1. gaseous Zn(CH2tBu)Cl, name: chloro(neopentyl)zinc: ωB97M-V//ωB97X-D3(BJ) change in the cation's energy on relaxing from the neutral's geometry -0.64 eV
2. InP (F-43m) with Bi replacing 3.12% of the P atoms (6.1×10²⁰ cm⁻³), neutral dopants in a periodic supercell, lattice constants fixed at the undoped r2SCAN+rVV10 values, without SOC: LAK on r2SCAN geometries (remark: not checked against measurements) dopant scattering potential for electrons (rms matrix element times cell volume, between states 0.93 Å⁻¹ apart and 0.90 eV from the band edge) 54 eV Å³